Calculated properties

[RPBE] palladium diffusion along the (11-22)[1-100] symmetric tilt grain boundary in hexagonal close-packed ruthenium (remark: the same calculation in r2SCAN missed its lab check): segregation energy from the energetically most favorable site in bulk ruthenium (negative if exothermic) = -0.24 eV
[DFT (PBEsol)] N diffusion along the coincidence interface between Ru (0001) and the Ti-terminated (111) face of TiN, periodic interface cell with 16:13 surface cells, 13.9° between the lattices, TiN strain 0.3% × 0.3% (remark: the same calculation in r2SCAN missed its lab check; an idealized interface): segregation energy from the energetically most favorable site in bulk ruthenium (negative if exothermic) = -2.97 eV